Computed values

melt-quenched amorphous 89HfO2–4.7Lu2O3–6.3SrO (mol%) by r²SCAN+rVV10 (remark: a learned potential made the glass) => mean Born charge (Hf) 4.93 e, mean Born charge (Lu) 3.78 e, mean Born charge (O) -2.47 e, mean Born charge (Sr) 2.66 e
amorphous C65B28H7 at 3.063 g/cm³ by r²SCAN+rVV10 (remark: a learned potential made the glass; the glass is under strong stress) => mean Born charge (B) 0.98 e, mean Born charge (C) -0.42 e, mean Born charge (H) -0.15 e
amorphous As14Se86 by r²SCAN+rVV10 (remark: a learned potential made the glass) => mean Born charge (As) 1.60 e, mean Born charge (Se) -0.26 e
melt-quenched amorphous 78SnO2–22GeO2 (mol%) by r²SCAN+rVV10 (remark: a learned potential made the glass) => mean Born charge (Ge) 3.68 e, mean Born charge (O) -2.02 e, mean Born charge (Sn) 4.14 e
melt-quenched amorphous 50.3SiO2–24MgO–9.3Al2O3–16.4ZrO2 (mol%) by r²SCAN+rVV10 (remark: a learned potential made the glass) => mean Born charge (Al) 2.74 e, mean Born charge (Mg) 2.09 e, mean Born charge (O) -1.83 e, mean Born charge (Si) 3.23 e, mean Born charge (Zr) 4.54 e
melt-quenched amorphous 76.1SiO2–8.7P2O5–15.2MgO (mol%) by r²SCAN+rVV10 (remark: a learned potential made the glass) => mean Born charge (Mg) 2.03 e, mean Born charge (O) -1.60 e, mean Born charge (P) 3.40 e, mean Born charge (Si) 3.22 e
melt-quenched amorphous 72ZrO2–28ZnO (mol%) by r²SCAN+rVV10 (remark: a learned potential made the glass) => mean Born charge (O) -2.49 e, mean Born charge (Zn) 2.23 e, mean Born charge (Zr) 5.08 e
melt-quenched amorphous 51.4HfO2–21.5Ta2O5–17.4Al2O3–9.7ZrO2 (mol%) by r²SCAN+rVV10 (remark: a learned potential made the glass) => mean Born charge (Al) 3.14 e, mean Born charge (Hf) 5.00 e, mean Born charge (O) -2.31 e, mean Born charge (Ta) 5.65 e, mean Born charge (Zr) 5.13 e
melt-quenched amorphous Ga24Sb18Se58 by r²SCAN+rVV10 (remark: a learned potential made the glass) => mean Born charge (Ga) 2.55 e, mean Born charge (Sb) 2.71 e, mean Born charge (Se) -1.90 e
melt-quenched amorphous Si0.86Zr0.14O0.511N0.992 by r²SCAN+rVV10 (remark: a learned potential made the glass) => mean Born charge (N) -2.46 e, mean Born charge (O) -2.07 e, mean Born charge (Si) 3.34 e, mean Born charge (Zr) 4.51 e
melt-quenched amorphous 38.4Ta2O5–21.6Al2O3–40HfO2 (mol%) by r²SCAN+rVV10 (remark: a learned potential made the glass) => mean Born charge (Al) 3.15 e, mean Born charge (Hf) 5.02 e, mean Born charge (O) -2.30 e, mean Born charge (Ta) 5.71 e
melt-quenched amorphous As28Sb6Te52Se14 by r²SCAN+rVV10 (remark: a learned potential made the glass) => mean Born charge (As) 1.05 e, mean Born charge (Sb) 3.28 e, mean Born charge (Se) -1.56 e, mean Born charge (Te) -0.57 e